First-principles data

With RPBE//rev-vdW-DF2, we obtain for cyclo[CH2CH2CH2CHCH] adsorbed on Si-terminated PtSi(011) (axes b < a < c) (remark: the same calculation in rev-vdW-DF2 missed its lab check on binding energies) a harmonic free energy of adsorption at 10 Pa and 200 °C of 0.48 eV, a harmonic free energy of adsorption at 10 Pa and 300 °C of 0.76 eV and a harmonic free energy of adsorption at 10 Pa and 400 °C of 1.04 eV.